| Compound | Space group | System | Method | Remark | N↑ − N↓ in the atom's Voronoi cell [electrons] |
|---|---|---|---|---|---|
| diamond cubic elemental silicon | #227 | iron at a substitutional site (Fe_Si), charge 0, spin 2, about Cs symmetry, nucleus: Si with 4 Si at 2.33 to 2.36 Å, 3.9 Å from the atom with the most spin, mean of 2 alike | PBEsol on HSE06 geometries | not a gapped ground state in this method | 0.034 |